First-principles data

Formula	Space group	Functional	Result
BaPt$_{4}$In	No. 216	r2SCAN	V$_{zz}$ at the Pt nucleus -25.5 ×10²¹ V/m²; EFG asymmetry parameter η at the Pt site 0.00
CsRb3Hg2Sn2	Pm	r2SCAN	V$_{zz}$ at the Hg nucleus -60.6 ×10²¹ V/m²; EFG asymmetry parameter η at the Hg site 0.34
NaAu(NO$_{3}$)$_{4}$	No. 14	r2SCAN	V$_{zz}$ at the Au nucleus 8.11 ×10²¹ V/m²; EFG asymmetry parameter η at the Au site 0.36
MgIrAl$_{2}$	No. 63	r2SCAN	V$_{zz}$ at the Ir nucleus -3.49 ×10²¹ V/m²; EFG asymmetry parameter η at the Ir site 0.83
Sc$_{2}$NiIr$_{3}$	No. 166	r2SCAN	V$_{zz}$ at the Ir nucleus -24.8 ×10²¹ V/m²; EFG asymmetry parameter η at the Ir site 0.57; magnitude of the Ir quadrupole coupling constant 490 MHz; highest nuclear quadrupole resonance frequency of iridium 258 MHz
Rb$_{2}$HgGa$_{2}$Cl$_{6}$	No. 2	r2SCAN+rVV10	V$_{zz}$ at the Hg nucleus 7.00 ×10²¹ V/m²; EFG asymmetry parameter η at the Hg site 0.83
LaNiPtAl$_{5}$	No. 44	r2SCAN	V$_{zz}$ at the Pt nucleus 3.20 ×10²¹ V/m²; EFG asymmetry parameter η at the Pt site 0.07
SrMg$_{2}$PtGa	No. 107	r2SCAN	V$_{zz}$ at the Pt nucleus -15.3 ×10²¹ V/m²; EFG asymmetry parameter η at the Pt site 0.00